{"compound": "ordered Si0.75Ge0.25", "space_group": "P-4m2, tetragonal", "method": "DFT-PBE", "a [Å]": 3.919, "cell parameter along the c axis [Å]": 5.541, "calculated density [g/cm^3]": 3.062, "mean nearest-neighbour distance [Å]": 2.390}